PET-MAD-S 1.6 (machine-learned potential) run on vacancy-ordered double perovskite Cs2SnBr6 [Fm-3m] finished: formation energy = -1.6 eV per atom
PET-OMat-S (machine-learned potential) run on CoPdPtNi2 [Pm], 1 + 1 superlattice finished: formation energy = 0.0 eV per atom